When the aqueous cleavage of the Si-N bond of SiF3-NHSiH3 (a cluster model of silicon nitride) by HF with HCl (3 further explicit waters, etchant at 1 mol/L, its parts already together, associative path) is calculated with r2SCAN-D4/SMD//B3LYP-D4 (remark: this method missed its lab check; the change with temperature is unreliable; ωB97M-V's Si-N barriers are far below those from measured etch rates), the log10 of the Eyring rate per bond in s⁻¹ (80 °C, 1 mol/L of preassociated etchant) is 4.1. When the reaction CHCHCCHCH* → CHCHC* + C₂H₂* on Ni-terminated δ-Ni₂Si(100) (axes b < a < c) is calculated with optB88-vdW//rev-vdW-DF2 (remark: not checked against measurements), the reaction energy (each species adsorbed separately) is 0.47 eV. When Pt(Ge) in germanium (Ge) (net spin moment: 1 μB for charge +1, 0 μB for charge 0) is calculated with DD-r2SCAN (remark: the spin is unsure; such barriers missed their lab check, and real ones can be far lower), the classical capture barrier from the configuration-coordinate curves (hole capture at charge 0) is 0.00 eV and the Marcus capture barrier (hole capture at charge 0) is 0.00 eV. We ran ωB97X-D3(BJ) on the reactant complex of the gas-phase ligand exchange YCl3 + Si2H6 → YHCl2 + SiH3SiH2Cl (singlet) and found that its Y-Cl distance (bond that the reaction breaks) is 2.46 Å, its Y-Cl Mayer bond order (bond that the reaction breaks) is 0.92, its Si-H distance (bond that the reaction breaks) is 1.51 Å, its Si-H Mayer bond order (bond that the reaction breaks) is 0.81, its Y-H distance (bond that the reaction forms) is 2.41 Å and its Y-H Mayer bond order (bond that the reaction forms) is 0.13.